| Formula | Space group | Case | Method | Result |
|---|---|---|---|---|
| Ba2NdAg2 | P4/mbm | face: (0 0 1) | a learned potential, on slabs that it relaxed and DFT didn't | weighted surface energy ⟨γ⟩ from the Wulff construction (slabs optimised with an ML potential, not with DFT) 0.65 J m⁻²; relative area of the predominant {hkl} family on the equilibrium crystal shape (ECS), from MLIP-optimized slabs without DFT reoptimization 27 %; flatness of the equilibrium crystal shape from slabs relaxed with a machine-learning potential rather than DFT 1; Wulff shape elongation (MLIP-relaxed slabs, no DFT relaxation) 1.09; sphericity Ψ of the Wulff construction from slabs optimized with a machine-learned interatomic potential and not with DFT 0.97; Wulff area fraction of {001} from slabs relaxed with a machine-learned potential and not with DFT 3 % |
| NbRuBe | Pmma, No. 51 | - | r2SCAN | heat of formation -0.46 eV atom⁻¹ |